Calculated properties

## Co3GeTe4 in I-42m
PET-OMat-S (machine-learned potential) results
lowest zone-center optical phonon frequency (negative if imaginary): 30.15 cm⁻¹

## MnNi2Al in P4/mmm
GGA-PBEsol results
lowest zone-center optical phonon frequency (negative if imaginary): 196.8 cm⁻¹